Crystal  Symmetry  System  Functional  Remark  Result
Cu2InAlO4  No. 164  Cd_Cu defect, on 1 of 8 sublattice sites  GGA-PBEsol  -  lattice constant a 3.072 Å; lattice constant c 11.70 Å; mean distance from the doped site to its 2 nearest neighbours 2.105 Å; change in volume per atom 1.940 %
Pd6SiGe2  No. 174  -  PET-OMAD-S (machine-learned potential)  -  volume 14.5 Å³ per atom
tetragonal WSi2 (001) surface  -  film thickness 15.6 Å  WC  doubtful: it includes the strain energy of another functional's geometry  surface energy 2.71 J/m²
CoCuAl (110) surface  No. 216  film thickness 9.7 Å  GGA-PBEsol  -  work function 4.49 eV
InGaAl2As2Sb2  No. 6  -  DFT-LDA  -  energy of formation -0.20 eV per atom
In2Ga5AlSe8  No. 156  Hg_Ga defect (site 5 of 5), on 1 of 20 sublattice sites  r2SCAN+D4  doubtful: the moment doesn't fit the electron count, so bands are partly filled on this k-mesh  net spin moment of the cell 0.556 μB; largest spin moment on one atom 0.035 μB
SiGe  P63mc  (10-10) surface, 6.8 Å film, hydrogen-capped  GGA-PBE  -  ionization potential 4.52 eV
full-Heusler LiIrGa2 (110) surface  -  film thickness 4.3 Å  r²SCAN  -  density of states within about 0.2 eV of the Fermi level 0.354 states/eV per atom